Calculations on an In atom (bonded to 6 O; 3.65 Å from the defect) at an O vacancy holding one H (charge -1; as H on metal; the missing O was bonded to 2 In and 2 Ga; nearest metals Ga at 1.8 Å, Ga at 2.2 Å, In at 2.3 Å, In at 2.3 Å and Ga at 3.4 Å) in amorphous InGaZnO_x (In/Ga/Zn molar ratio 4/1/1) with r2SCAN meta-GGA (remark: such values missed their lab check, which had only other elements; a learned potential made the glass; the structure isn't a minimum in HSE06; it may ionize in a larger cell; metals trap two of the electrons, and in HSE06 such forms are almost never as stable as charge +1; the sign means little, as η is near 1) yield a nuclear quadrupole interaction constant C_Q(¹¹⁵In) of 198 MHz and an asymmetry parameter of the nuclear quadrupole interaction of 0.97.
Calculations on gaseous NbEtF4 (name: ethyltetrafluoroniobium) with PBE0-D3(BJ)//ωB97X-D3(BJ) (remark: not checked against measurements) yield a vertical IE of 10.60 eV, an adiabatic IE of 9.21 eV, an electron affinity (vertical) of 0.90 eV, an electron affinity E(optimized neutral) − E(optimized anion) of 1.56 eV and an anion vertical electron detachment energy (VEDE) of 2.10 eV.
Calculations on gaseous c-C5F10 (name: decafluorocyclopentane) with binary-encounter-Bethe (BEB) theory on Hartree-Fock orbitals with an ωB97M-V threshold (remark: not checked against measurements; its ionization threshold is unsure) yield a total electron-impact ionization cross section at 15 eV of 0.206 Å², a total electron-impact ionization cross section at 20 eV of 0.852 Å², a total electron-impact ionization cross section at 30 eV of 4.83 Å², a total electron-impact ionization cross section at 50 eV of 10.6 Å², a total electron-impact ionization cross section at 70 eV of 13.4 Å² and a total electron-impact ionization cross section at 100 eV of 15.0 Å².
With r2SCAN+rVV10 + transition-state theory with a kT/h prefactor, we obtain for a near-interface V_O at Si(001)/SiO<sub>2</sub>, interface model 2 (1.4 Å into the Si from interface 1, total charge 0, reaction: Si-Si + H2O → Si-OH + H-Si) (remark: one path at one site in one model; may include a change elsewhere in the stack; not checked against measurements) a common logarithm of the forward rate coefficient in s⁻¹, with zero-point correction, at 125 °C of -2.0, a common logarithm of the forward rate coefficient in s⁻¹, with zero-point correction, at 400 °C of 4.3, a log10(k<sub>rev</sub>/s⁻¹) with zero-point energy correction at 125 °C of -4.3 and a log10(k<sub>rev</sub>/s⁻¹) with zero-point energy correction at 400 °C of 3.0.
Calculations on the Sn–Lu pair (neutral atoms, isolated) (lowest-energy electronic solution found, interaction potential in units of the bare nucleus–nucleus Coulomb energy) with scalar-relativistic r2SCAN (remark: not checked against measurements) yield an interatomic screening function at 0.9 Å separation of 0.00741, an interatomic screening function at 1 Å separation of 0.00520, an interatomic screening function at 1.1 Å separation of 0.00373, an interatomic screening function at 1.2 Å separation of 0.00269, an interatomic screening function at 1.3 Å separation of 0.00194 and an interatomic screening function at 1.4 Å separation of 0.00139.
With DD-PBE0 on HSE06 geometries, we obtain for the Ge-vacancy pair (Ge<sub>Al</sub>–V<sub>O</sub>) in alpha-alumina (R-3c) (charge 0, spin 1/2, about C1 symmetry, nucleus: Al with 5 O at 1.85 to 1.97 Å, 2.91 Å from the atom with the most spin) a spin-up minus spin-down electron count in the atom's Voronoi cell of 0.206 electrons.
With DFT-LDA, we obtain for polar orthorhombic (Pca21) HfO2 with Sc on 12.5% of the cation sites and Nb on 12.5% of the cation sites (stress-free, one quasi-random Hf24Sc4Nb4O64 cell) (remark: not checked against measurements) a mean optical dielectric constant of 5.43.
Calculations on oxygen interstitial in a TiN(001)/amorphous HfO<sub>2</sub>/TiN(001) sandwich with 5.2 additional oxygen atoms per nm² (separation of 1.8 Å from the electrode's top atomic plane facing interface 2, areal concentration 8.6×10¹³ cm⁻²) with GGA-PBEsol (remark: one site in one model; the defect moves or rebonds away from this site; includes a wider rearrangement of the stack; not checked against measurements) yield an E^f at E<sub>F</sub> of the metal electrode, vs. O<sub>2</sub> molecules of -1.44 eV.
Calculations on the etch step Cl2(g) → Cl (held as an anion, near the surface but with no covalent bond to it) + Cl (on the site's own Si and its neighbour Ge), with the surface's Si-Ge (the named bond) parted (the first reaction of Cl2 near the Si-Ge dimer bond of (*Ge)2(*GeCl)SiCl; Ge in place of three of the site's Si neighbours) on Si(100)(2×1)-Cl, one Cl atop each dimer atom (periodic surface cell, 1.18 nm² in area) with HSE06-D3(BJ)//r2SCAN+rVV10 (remark: not checked against measurements) yield an E<sub>ads</sub> before reaction (negative = bound) of -0.21 eV and a reaction energy from the separated reactants to the product of 0.07 eV.
Calculations on atomically adsorbed bromine on the silicon-terminated (210) face of TiSi (indexed with b < c < a) with optB88-vdW//rev-vdW-DF2 (remark: the same calculation in rev-vdW-DF2 missed its lab check on binding energies) yield a harmonic Gibbs free energy of adsorption at 10 Pa and 200 °C of -2.30 eV, a harmonic Gibbs free energy of adsorption at 10 Pa and 300 °C of -2.10 eV and a harmonic Gibbs free energy of adsorption at 10 Pa and 400 °C of -1.90 eV.
With HSE06 hybrid DFT, we obtain for an O vacancy (V<sub>O</sub>) in alpha-quartz silica (net spin moment: 1 μB for charge +1, 0 μB for charge 0, metastable defect configuration for charge +1) (remark: one charge is never the lowest (negative U); such barriers missed their lab check, and real ones can be far lower) a classical electron-capture energy barrier from the crossing of the configuration-coordinate curves, initial charge +1 of 2.06 eV, a ΔE<sub>b</sub> for e⁻ capture (Marcus), initial charge state +1 of 2.36 eV, a classical thermal barrier for hole capture from the 1D configuration-coordinate model, starting charge state 0 of 0.00 eV and a Marcus barrier height for hole trapping at the defect with charge 0 of 0.03 eV.
With scalar-relativistic ωB97M-V, we obtain for the Hf–Re pair (neutral atoms, isolated) (lowest-energy state found, separate α and β spatial orbitals) (remark: unlike r2SCAN's) a twice the total spin projection (2S_z) at 0.45 Å of 3, a twice the total spin projection (2S_z) at 0.5 Å of 3 and a twice the total spin projection (2S_z) at 2 Å of 3.
Calculations on scission of surface-bound CCHC into surface-bound CHC and a carbon adatom on Rh(111) with rev-vdW-DF2 (remark: not checked against measurements) yield a reaction energy for separately adsorbed reactants and products of -0.02 eV.
Calculations on O vacancy in the vicinity of the a-In<sub>3</sub>GaZn<sub>2</sub>O<sub>8</sub>/a-Al<sub>2</sub>O<sub>3</sub> interface (1.3 Å into the amorphous In3GaZn2O8 from interface 1, total charge +2, reaction: H in the O vacancy + H on a nearby anion → the vacancy + H2) with HSE06 + transition-state theory with a kT/h prefactor (remark: one path at one site in one model; not checked against measurements) yield a common logarithm of the forward rate coefficient in s⁻¹, with zero-point correction, at 125 °C of -1.1, a common logarithm of the forward rate coefficient in s⁻¹, with zero-point correction, at 400 °C of 4.9, a log10(k<sub>rev</sub>/s⁻¹) with zero-point energy correction at 125 °C of 5.4 and a log10(k<sub>rev</sub>/s⁻¹) with zero-point energy correction at 400 °C of 8.7.
Calculations on a tetragonal (P42/nmc) HfO<sub>2</sub> supercell with 6.25 Al atoms per 100 cation sites and 1.56 compensating vacancies per 100 O sites, with the dopants filling consecutive cation planes stacked along [001] of the polar phase (relaxed lattice, Hf<sub>30</sub>Al<sub>2</sub>O<sub>63</sub> simulation cell) with GGA-PBEsol (remark: the same calculation in r2SCAN+rVV10 missed its lab check; the tetragonal cell is distorted, and is tetragonal only on average) yield a ΔE relative to the polar Pca2_1 phase of 18.8 meV per formula unit.
With r2SCAN on HSE06 geometries, we obtain for an oxygen divacancy (V<sub>O</sub>–V<sub>O</sub>) in m-zirconia (charge -1, spin 1/2, on the O site with 4 Zr at a mean 2.21 Å and the O site with 4 Zr at a mean 2.21 Å, about Ci symmetry, nucleus: O with 3 Zr at 2.05 to 2.15 Å, 3.69 Å from the atom with the most spin, mean of 2 alike) (remark: in a test radical the isotropic part was over 25% off the all-electron value) an a<sub>iso</sub>(¹⁷O) of -3.23 MHz and an axial component of the ¹⁷O hyperfine tensor, (A∥ − A<sub>iso</sub>)/2 of -0.52 MHz.
Calculations on the reaction N-H* + Ru(EtCp)2 → N-Ru(EtCp)* + EtCpH (Ru(EtCp)2 = bis(ethylcyclopentadienyl)ruthenium) at a full inhibitor layer of methanesulfonic acid (bound by MeSO3H + NH2* → CH3SO3* + NH3; 3.4 per nm²) on non-crystalline Si<sub>3</sub>N<sub>4</sub> with 4.3 surface NH<sub>2</sub> and 4.3 surface NH per square nanometer (1.16 nm² of surface per supercell) with HSE06-D3(BJ)//r2SCAN+rVV10 (remark: not checked against measurements; its edge-sharing tetrahedra may be unusually reactive; one patch of a glass that a learned potential made; the slab has a lower form) yield a ΔE, separated reactants → adsorbed products of 2.76 eV and a reaction energy from the separated reactants to the separated products of 3.10 eV.
With HSE06 on r2SCAN+rVV10 geometries, we obtain for polar orthorhombic (Pca21) HfO<sub>2</sub> with Y on 3.12% of the cation sites and F on 1.56% of the anion sites (zero stress, single Hf<sub>31</sub>YO<sub>63</sub>F SQS cell, homogeneous polarization switching with polar and spacer layers interchanged) (remark: not checked against measurements; may be too low, as this method's own top may lie elsewhere; another path to the same state is lower) an energy barrier to polarisation reversal, ΔE<sub>b</sub> of 53.8 meV per formula unit.
With r2SCAN+rVV10, we obtain for Pbcn-phase Hf<sub>0.5</sub>Zr<sub>0.5</sub>O<sub>2</sub> with Lu and Nb substituting 12.5% and 12.5% of the cations, respectively (σ = 0, single SQS configuration, Hf<sub>12</sub>Zr<sub>12</sub>Lu<sub>4</sub>Nb<sub>4</sub>O<sub>64</sub>) an average Bader charge of Lu of 2.23 e, an average Bader charge of Hf of 2.73 e, an average Bader charge of Zr of 2.70 e, an average Bader charge of Nb of 2.90 e and an average Bader charge of O of -1.34 e.
With transition-state theory on PBEsol with r2SCAN+rVV10's prefactor, we obtain for an isolated Mo adatom on Cu(100) with 25% Zn in the top layer (remark: not checked against measurements; the added element's arrangement is assumed; the prefactor is assumed, and may be tenfold off) an adatom-surface atom exchange rate per path at 25 °C of 450 s⁻¹, an adatom-surface atom exchange rate per path at 100 °C of 41000 s⁻¹, an adatom-surface atom exchange rate per path at 250 °C of 7.1e+06 s⁻¹ and an adatom-surface atom exchange rate per path at 400 °C of 1.2e+08 s⁻¹.
Calculations on the reaction AlH(EtCp)* → AlH* + (EtCp)* on Al/Ni-terminated NiAl(110) with harmonic transition-state theory on rev-vdW-DF2 (remark: this method missed its lab check on barriers) yield a decadic logarithm of the forward rate coefficient in s⁻¹ at 200 °C of -2.7, a decadic logarithm of the forward rate coefficient in s⁻¹ at 300 °C of 0.1, a decadic logarithm of the forward rate coefficient in s⁻¹ at 400 °C of 2.0 and a log10 of the backward rate constant in site⁻¹ s⁻¹ at 300 °C and unit coverages of 3.1.
Calculations on hydrolytic cleavage of the tin–oxygen bond of the SnO<sub>2</sub> model compound Sn(OH)<sub>3</sub>-OSn(OH)<sub>3</sub> by H2O in an aqueous medium (1 further explicit water, in pure water, hydrolysis) with ωB97M-V/SMD//B3LYP-D4 (remark: this method missed its lab check; the change with temperature is unreliable; the metal has fewer neighbors than in many solids, so may react far more easily than its film; the metal may hold too few waters; ωB97M-V's barriers on metals are below measured ones; forms with a further bridge, which can be much lower, were left out) yield an overall free-energy barrier ΔG‡ (80 °C, largest climb from the reactants or any earlier minimum) of 32.3 kJ/mol, a log10 of the Eyring rate constant per bond (s⁻¹) in pure water at 80 °C of 8.1, an overall free-energy barrier ΔG‡ (160 °C, largest climb from the reactants or any earlier minimum) of 33.1 kJ/mol and a log10 of the Eyring rate constant per bond (s⁻¹) in pure water at 160 °C of 9.0.
Calculations on rutile TiO2 ((100) film strained 50% of the way to the lattice of IrO2, space group P42nm, the ideal rutile cell's axes) with DFT-LDA (remark: not checked against measurements; functionals give different space groups; undoped rutile TiO2 comes out much too soft) yield an average polar displacement of Ti along a of 0.000 Å, an average Ti polar off-centering along b of 0.000 Å and an avg. Ti polar shift ∥ c of 0.103 Å.
With HSE06 hybrid DFT, we obtain for a Mo-on-Li substitution (Mo<sub>Li</sub>) in LiNbO3-type lithium tantalate a shortest Mo–O bond length, q = +5 of 1.81 Å, an off-center displacement of Mo (charge state +5) of 0.14 Å, a shortest Mo–O bond length, q = +4 of 1.81 Å, an off-center displacement of Mo (charge state +4) of 0.17 Å, a shortest Mo–O bond length, q = +3 of 1.93 Å and an off-center displacement of Mo (charge state +3) of 0.18 Å.